First-principles data

Within rev-vdW-DF2, SiCl2N(CH3)2* → N(CH3)2* + SiCl2* on the Ni/Si-terminated NiSi(010) surface (b < a < c) is found to have a TS N···Si distance (bond cleavage) of 2.36 angstrom, a magnitude of the imaginary frequency at the transition state in the rigid-slab approximation of 155 cm^-1, a net adsorbate charge at the transition state from Bader analysis of -0.66 e and a ZPE(TS) − ZPE(reactant state) of -0.04 eV.